{"compound": "IrMoO5", "space_group": "Amm2, no. 38", "system": "neutral O vacancy (next to 1 Ir and 1 Mo), biaxial ε∥ = +1.2%, (001) plane in the ordered lattice's basis, cell size 28 atoms, μi at pure-element values", "method": "DFT-PBE", "remark": "doubtful: it includes the strain energy of another functional's geometry", "E_f [eV]": 3.2}
{"compound": "Co2P", "space_group": "Pnma", "method": "DFT-r2SCAN", "remark": "doubtful", "density of electronic states g(E) within roughly 0.4 eV on either side of the Fermi level [states/eV per atom]": 0.884}
{"compound": "SiO2", "system": "(110) film, about 12 Å thick, with Se for the outermost O", "method": "PBEsol+D3(BJ)", "ionization potential [eV]": 6.6}
{"compound": "Mg3CdI8", "system": "sheet", "method": "revTPSS", "remark": "doubtful: it includes the strain energy of another functional's geometry", "alloy formation energy referenced to the corresponding CdI2 and MgI2 sheets [meV/atom]": 1.725}
{"compound": "ordered Si0.5Ge0.25Sn0.25", "space_group": "P3m1, no. 156", "method": "WC", "density of electronic states g(E) within roughly 0.4 eV on either side of the Fermi level [states/eV per atom]": 0.099}
{"compound": "Mg5Zn2O7", "space_group": "R-3m, no. 166", "system": "Li on the Mg site (site 2 of 3), with 20% lithium", "method": "DFT-PBEsol", "remark": "doubtful", "cell spin magnetic moment [μ_B]": 1}
{"compound": "TiWC2", "space_group": "R-3m", "system": "(11-20) surface, 7.6 Å film", "method": "DFT (LDA)", "density of electronic states g(E) within roughly 0.2 eV on either side of the Fermi level [states/eV per atom]": 0.512}
{"compound": "L12 Ni3Fe", "space_group": "Pm-3m, no. 221", "system": "(111) surface, film 6.0 angstroms in thickness", "method": "DFT-PBEsol", "mean nearest-neighbor separation [Å]": 2.435, "film thickness (nucleus to nucleus) [Å]": 3.987, "shortest interatomic distance [Å]": 2.429}
{"compound": "In3GaAl2N6", "space_group": "P3m1, no. 156", "system": "C on the N site (next to 3 Al and 1 In), on 1 of 18 sublattice sites", "method": "DFT-PBE", "remark": "doubtful: the moment doesn't fit the electron count, so bands are partly filled on this k-mesh", "calculated widest band gap in the vicinity of the Fermi level [eV]": 0.586, "calculated E_LUMO − E_HOMO [eV]": 0.000}
{"compound": "Mg2BiSb3O12", "space_group": "Cmm2, no. 35", "method": "DFT-r2SCAN", "hole effective mass mh* harmonically averaged over directions [mₑ]": 1.576, "G_Hill [GPa]": 96.33, "Hill-averaged Young's modulus [GPa]": 244.0, "E_mix (ref. MgBi2O6 and MgSb2O6, both P42/mnm) [meV/atom]": 3.939, "νH": 0.266, "polycrystalline P-wave velocity [km s⁻¹]": 6.826}
{"compound": "Ga2Al3As4Sb", "space_group": "R3m, no. 160", "system": "(11-20) surface, film 8.2 angstroms in thickness", "method": "DFT-PBEsol", "mean nearest-neighbor separation [Å]": 2.464, "film thickness (nucleus to nucleus) [Å]": 7.342, "shortest interatomic distance [Å]": 2.422}
{"compound": "zinc-blende AlAs", "system": "Si on the Al site, on 1 of 16 sublattice sites", "method": "PET-OMat-S (machine-learned potential)", "substitution energy [eV]": 1.3}
{"compound": "MgLuYAl", "space_group": "F-43m, no. 216", "method": "PET-OMat-S (machine-learned potential)", "enthalpy of formation [eV atom⁻¹]": -0.3}
{"compound": "TaAs", "space_group": "I41md, no. 109", "system": "(100) surface, film 3.4 angstroms in thickness", "method": "DFT (LDA)", "ionization potential [eV]": 5.2}
{"compound": "corundum-type In2O3", "space_group": "R-3c", "method": "HSE06@PBE", "calculated direct band gap [eV]": 2.918, "experiment": "In2O3 (cubic, Ia-3): band gap = 2.8 eV"}
{"compound": "ordered Ge1.5Si1.5N4", "space_group": "Pm, no. 6", "system": "neutral Ge vacancy (site 1 of 3), pure-element reservoirs, 28-atom supercell", "method": "MACE-MPA-0 (machine-learned potential)", "E_f [eV]": 8.9}